P-6m2 MoC(10-10) on Pa-3 MgSe2(100) was studied in r2SCAN+rVV10 (remark: this method failed a lab check: work of separation), where its work of separation equals 1.17 J m-2.
Within r2SCAN+rVV10, a film of La2O3 (01-11) [P-3m1] on KLaTe2 (0001) [R-3m], lattice match 2 is found to have a work of separation of 0.268 J m-2, a minimum distance across the interface d_min of 2.68 Å and an interfacial dipole of 0.967 eV.
a film of HfRu (110) [Pm-3m] on Si2N2O (010) [Cmc21] was studied in r2SCAN+rVV10 (remark: this method failed a lab check: work of separation), where its work of separation equals 3.03 J m-2.
a film of TiN (100) [Fm-3m] on CuAl2 (101) [I4/mcm] was studied in r2SCAN+rVV10, where its work of separation equals 1.27 J m-2, its minimum distance across the interface d_min equals 1.96 Å and its contact potential equals -1.85 eV.
Within r2SCAN+rVV10, a film of LiRhO2 (0001) [R-3m] on Al2O3 (01-12) [R-3c] is found to have a work of separation of 1.10 J m-2, a minimum distance across the interface d_min of 1.81 Å and an interfacial dipole of -2.48 eV.
Within r2SCAN+rVV10, a film of BaNb4O6 (001) [P4/mmm] on Cu (110) [Fm-3m], lattice match 3 is found to have a work of separation of 1.49 J m-2, a minimum distance across the interface d_min of 2.01 Å and a contact potential of -1.22 eV.
a film of MgAs4 (100) [P41212] on Bi2S3 (100) [Pnma] was studied in r2SCAN+rVV10, where its work of separation equals 0.300 J m-2, its minimum distance across the interface d_min equals 2.57 Å and its interfacial dipole equals 0.147 eV.
P3121 Se(10-10) on I4/mmm CaO2(001) was studied in r2SCAN+rVV10, where its work of separation equals 0.314 J m-2, its minimum distance across the interface d_min equals 2.87 Å and its interfacial dipole equals 0.298 eV.
Within r2SCAN+rVV10, ZrO2 (101) (tetragonal zirconia structure) covered by RuAl (110) (remark: this method failed a lab check: a work of adhesion's change between two substrates) is found to have a work of separation of 1.51 J m-2, an effective work of adhesion min(W_sep, 2γ_metal) of 1.51 J m-2 and an equilibrium contact angle of 116 deg.
a film of Os (0001) [P63/mmc] on LiH (100) [Fm-3m], lattice match 2 was studied in r2SCAN+rVV10 (remark: this method failed a lab check: work of separation), where its work of separation equals 1.81 J m-2.
Cmcm LaRh(010) on Fm-3m NiSi2(110) was studied in r2SCAN+rVV10, where its work of separation equals 2.28 J m-2, its minimum distance across the interface d_min equals 2.46 Å and its contact potential equals -2.04 eV.
Within r2SCAN+rVV10, a film of Au (111) [Fm-3m] on Sr3BiN (110) [Pm-3m] (remark: this method failed a lab check: work of separation) is found to have a work of separation of 1.25 J m-2.
a film of SrO (100) [Fm-3m] on BaSnO3 (100) [Pm-3m] was studied in r2SCAN+rVV10, where its work of separation equals 1.38 J m-2, its minimum distance across the interface d_min equals 2.22 Å and its interfacial dipole equals -2.75 eV.
Within r2SCAN+rVV10, a film of MoGe2 (101) [Pnma] on CdS (110) [F-43m] (remark: this method failed a lab check: work of separation) is found to have a work of separation of 1.14 J m-2.
Within r2SCAN+rVV10, a film of BeTe (110) [F-43m] on GaAs (110) [F-43m] is found to have a work of separation of 1.41 J m-2, a minimum distance across the interface d_min of 2.22 Å and an interfacial dipole of -0.102 eV.
a film of MnIr (101) [P4/mmm] on MgCN2 (01-12) [R-3m] was studied in r2SCAN+rVV10 (remark: this method failed a lab check: work of separation), where its work of separation equals 0.815 J m-2.
Im-3m Fe(110) on Pm-3m SrZrO3(110) was studied in r2SCAN+rVV10 (remark: this method failed a lab check: work of separation), where its work of separation equals 1.80 J m-2.
a film of GaN (11-20) [P63mc] on AlGa3N4 (010) [Cm] [wurtzite (11-20)] was studied in r2SCAN+rVV10, where its work of separation equals 4.53 J m-2, its minimum distance across the interface d_min equals 1.89 Å and its interfacial dipole equals 0.0946 eV.
Within r2SCAN+rVV10, P-3m1 HfTe2(0001) on Fm-3m Cu(110), fit 4 is found to have a work of separation of 1.13 J m-2, a minimum distance across the interface d_min of 2.51 Å and a contact potential of 0.418 eV.
Within r2SCAN+rVV10, Pm-3n V3Sn(110) on P6/mmm MgB2(10-10), fit 4 is found to have a work of separation of 6.06 J m-2, a minimum distance across the interface d_min of 2.02 Å and a contact potential of -0.894 eV.
a film of IrO2 (110) [P42/mnm] on Mg2Sn (110) [Fm-3m] was studied in r2SCAN+rVV10 (remark: this method failed a lab check: work of separation), where its work of separation equals 2.89 J m-2.
Within r2SCAN+rVV10, P-4m2 CdZnTe2(100) [zincblende (110)] on C2/m AlNbO4(001) is found to have a work of separation of 0.230 J m-2, a minimum distance across the interface d_min of 2.37 Å and an interfacial dipole of 0.465 eV.
a film of Ta2N (11-2-1) [P-31m] on SrMg2N2 (10-11) [P-3m1] was studied in r2SCAN+rVV10 (remark: this method failed a lab check: work of separation), where its work of separation equals 1.61 J m-2.
a film of Zr9S2 (001) [I41/amd] on TaB (010) [Cmcm] was studied in r2SCAN+rVV10, where its work of separation equals 5.00 J m-2, its minimum distance across the interface d_min equals 2.64 Å and its contact potential equals -0.759 eV.
a film of Na (110) [Im-3m] on CaB2O4 (001) [Pbcn] was studied in r2SCAN+rVV10 (remark: this method failed a lab check: work of separation), where its work of separation equals 0.259 J m-2.
a film of AlAs (111)A [F-43m] on Al2O3 (0001) [R-3c] was studied in r2SCAN+rVV10, where its work of separation equals 1.25 J m-2, its minimum distance across the interface d_min equals 1.91 Å and its interfacial dipole equals 0.665 eV.
a film of K (110) [Im-3m] on K2S (110) [Fm-3m], lattice match 2 was studied in r2SCAN+rVV10 (remark: this method failed a lab check: work of separation), where its work of separation equals 0.332 J m-2.
Within r2SCAN+rVV10, a film of Cs2S (100) [Pnma] on CaTiO3 (010) [Pnma] is found to have a work of separation of 0.647 J m-2, a minimum distance across the interface d_min of 2.39 Å and an interfacial dipole of -2.73 eV.
a film of MoO3 (100) [Pnma] on BaZrO3 (100) [Pm-3m] was studied in r2SCAN+rVV10, where its work of separation equals 0.565 J m-2, its minimum distance across the interface d_min equals 2.43 Å and its interfacial dipole equals 1.46 eV.
Within r2SCAN+rVV10, a film of LiBr (100) [Fm-3m] on BaO (100) [Fm-3m], lattice match 2 is found to have a work of separation of 0.395 J m-2, a minimum distance across the interface d_min of 1.80 Å and an interfacial dipole of 1.31 eV.
Within r2SCAN+rVV10, a film of PrCd (110) [Pm-3m] on YPt2 (110) [Fd-3m] is found to have a work of separation of 2.91 J m-2, a minimum distance across the interface d_min of 2.71 Å and a contact potential of -0.898 eV.
Within r2SCAN+rVV10, a film of ZrRu (100) [Pm-3m] on HfC (100) [Fm-3m] is found to have a work of separation of 4.98 J m-2, a minimum distance across the interface d_min of 2.06 Å and a contact potential of -0.0514 eV.